Calculated properties

formula, space group, case, theory, remark, result
Pt diffusing along the Ir(111)/TiN(111) CSL interface (Ti termination), -, "matched at 16:13 surface cells, rotated by 13.9°, TiN strained by 0.8% and 0.8%", PBEsol, "the same calculation in r2SCAN missed its lab check; an idealized interface; metastable, as the host can rebuild around the defect", energy difference between the substitutional Pt–vacancy pair on Ir sites and the most stable state of Pt there 1.34 eV
a-InZnO (In:Zn = 2:1), -, "O atom (bonded to 2 In and 2 Zn at 1.96 to 2.23 Å), defect-free, quenched sample 4", LAK on r2SCAN geometries, such values missed their lab check; a learned potential made the glass, electric quadrupole coupling constant C_Q of the O-17 nucleus 1.90 MHz
amorphous In-Ga-Zn-O (In:Ga:Zn = 1:3:6), -, "O atom (bonded to 1 In, 1 Ga and 1 Zn; 3.98 Å from the defect) at an O vacancy with one H 2.9 Å away (charge -1; as H on metal; the missing O was bonded to 1 Ga and 2 Zn; the metals nearest to the vacant site are Ga at 1.5 Å, Zn at 1.7 Å, Zn at 1.8 Å, Zn at 2.7 Å and Ga at 3.3 Å)", r2SCAN, "such values missed their lab check; a learned potential made the glass; metals trap two of the electrons, and in HSE06 such forms are almost never as stable as charge +1", electric quadrupole coupling constant C_Q of the O-17 nucleus 5.39 MHz; electric field gradient asymmetry parameter 0.37
wurtzite gallium mononitride, -, "Sc-Mn pair (Sc_Ga–Mn_Ga), charge +2, spin 1, about Cs symmetry, nucleus: Ga with 4 N at 1.92 to 2.04 Å, 3.18 Å from the atom with the most spin, mean of 2 alike", HSE06, -, e²qQ/h for ⁶⁹Ga 31.4 MHz; asymmetry parameter η 0.07; N↑ − N↓ in the atom's Voronoi cell 0.008 electrons; spin-up minus spin-down s occupation in the atom's PAW sphere 0.003 electrons; net p-electron spin within the atom's projector augmented-wave sphere 0.006 electrons
Nb (columbium), No. 229, "free-standing 1.54 nm diameter [110] nanowire, 48 atoms per repeat, 300 K, current along the wire", PBEsol on rescaled r2SCAN geometries, "not checked against measurements; functionals differ widely on its moments; its moments gain little, and may vanish with more k-points", ballistic conductance at -0.2 eV relative to the Fermi level 14.5 G₀; ballistic conductance at -0.1 eV relative to the Fermi level 14.2 G₀; ballistic conductance at +0.1 eV relative to the Fermi level 14.6 G₀; ballistic conductance at +0.2 eV relative to the Fermi level 13.8 G₀
pristine (111) facet of Pt, -, "ordered monolayer of the amine C8H19N (R-NH2 → RNH2*, R = octyl), 5 molecules per nm², 1 per cell", optB88-vdW on rev-vdW-DF2 geometries, not checked against measurements, "ΔE_rxn per molecule (vs uncoated surface + gas, negative if favourable) -1.77 eV"
ruthenium substituting for scandium at the Σ3 (112)[1-10] symmetric tilt grain boundary in L1_2 Al3Sc, -, one solute atom per 1.64 nm², PBEsol, not checked against measurements; the cut leaves faces that lie above the crystal's plain ones, "Δ(2γ_int) per solute atom in the Rice-Wang model, solute in the as-cleaved position (negative = embrittling) 0.07 eV"
wurtzite ZnO, P63mc, "Al on Zn's site next to Cu on Zn's site, in its lowest form at each charge", HSE06, not checked against measurements, "defect relaxation volume for q = 0 -1.8 Å^3; strain derivative of the formation energy in charge state 0 under tensile biaxial strain in the (001) plane 22 meV/%; dE_f/dε for uniaxial stress ∥ [100] (ε > 0 in tension, q = 0, min. over orientations) -4 meV/%; rate of change of the formation energy with uniaxial-stress tensile strain along [100], q = 0, highest value over orientations 12 meV/%"
diffusion of the N self-interstitial along the Σ17 (410)[001] symmetric tilt grain boundary in rock-salt TiN, -, -, r2SCAN, not checked against measurements, energy of the defect at the boundary minus that of the same defect in bulk TiN -4.73 eV
O on N's site with added H near the interface of pseudomorphic Al0.25Ga0.75N on GaN(0001), -, "3.4 Å into the Al0.25Ga0.75N from interface 1, the Ga face, (0001), of GaN against Al0.25Ga0.75N", r2SCAN, one site in one model; its depth differs with its charge; not checked against measurements, defect passivation energy with a reservoir of H2 molecules and a mid-gap Fermi level in GaN (negative for an exothermic reaction) 1.30 eV
"hydroxylated α-cristobalite SiO2(101) (single silanols, 4.9 OH/nm²)", -, "band of the O-H stretch of OH bonded to Hf and Si (one mode per cell) at the reacting site before the step Hf-O-H* + Zr(NMe2)4 → Hf-O-Zr(NMe2)3* + HNMe2 (earlier: HfCl4 binds at O-H and loses Cl as HCl, then H2O replaces the grafted group's Cl with OH, releasing HCl (three times)), 1.6 nm² cell", r2SCAN+rVV10, such values missed their lab check in r2SCAN+rVV10, harmonic normal-mode frequency 3693 cm⁻¹; anharmonic frequency (Morse estimate) 3501 cm⁻¹; ω_harm (D in place of H) 2688 cm⁻¹
"hydroxylated hexagonal La2O3(0001), with 10.0 OH per nm²", -, "O atom (bonded to Mo, and to La of the surface) of intact adsorbed MoO2Cl2, coverage 0.83 per nm²", r2SCAN+rVV10, "one of several forms of this termination; the surface is metastable, as it has a lower form; partly dissociated, with a bond stretched by over 18%; a bond of the surface opens", O-Mo bond distance 1.73 Å; O(adsorbate)-La(surface) bond distance 2.70 Å; height relative to the topmost heavy atom of the surface before adsorption 0.5 Å
single Co adatom on graphene under 1.5% of biaxial tension, -, -, PBEsol, the same calculation in r2SCAN+rVV10 missed its lab check on barriers; functionals disagree on its spin, minimum activation energy for surface diffusion by hopping 0.697 eV
cubic diindium trioxide, -, "B dopant on an O site, charge +5, B relaxed off the site, like an interstitial beside a vacancy", r2SCAN, -, B self-force constant along the softest principal axis 26.0 eV/Å²; on-site force constant of B along the intermediate principal axis 29.6 eV/Å²; on-site IFC of B (stiffest axis) 33.4 eV/Å²
180° wall with an (100) wall plane in the polar o-phase (Pca2_1) of Hf0.5Zr0.5O2, -, "with the tetragonal pattern reversed and the polar layers in register, cations ordered in planes that alternate along c, at -1% biaxial strain across the polar axis", HSE06 on r2SCAN+rVV10 geometries, not checked against measurements; the cell's two walls differ; the functionals may have ended in unlike forms of the wall, domain wall formation energy (DWE) 263.7 mJ/m²
rutile GeO2, P42/mnm, "Pd on Ge's site, in its lowest form at each charge", DD-r2SCAN, not checked against measurements, acceptor ionization energy (0/1-) 3.52 eV; pressure coefficient of the energy separation from the VBM up to the (0/-1) level 27 meV/GPa; pressure coefficient of EC − ε(0/-1) 25 meV/GPa